* YAgSn (P63mc): r2SCAN interband ε2 (0.5 eV) 3.3, interband ε2 (0.75 eV) 6.4, interband ε2 (1 eV) 17, interband ε2 (1.25 eV) 14, interband ε2 (1.5 eV) 14, interband ε2 (2 eV) 34
* Zn₂AuCu₂ (C2/m): r2SCAN bulk modulus 139 GPa